- monoclinic TiSiNbGe3 (C2), (100) slab, film 8.6 angstroms in thickness: r²SCAN+SOC electronic density of states near the Fermi level (within about 0.2 eV) 0.523 states/eV per atom